According to DFT (PBEsol), tetragonal NbCu2(110) surface [I4/mmm] (t_film = 9.6 Å) has a surface energy of 2.15 J/m2. According to DFT (r2SCAN), tetragonal LaCu2Zn4(101) surface [I4/mmm] (t_film = 12.1 Å) has a surface energy of 1.42 J/m2. According to DFT (PBEsol), orthorhombic BaZnOS(100) surface [Pca21] (t_film = 6.2 Å) has a surface energy of 0.39 J/m2. At the r2SCAN+rVV10+SOC level, the (11-20) surface of Sc4RhInGa2 [R-3m] (9.5 Å film) (remark: doubtful: it includes the strain energy of another functional's geometry) shows a surface energy of 1.32 J/m2.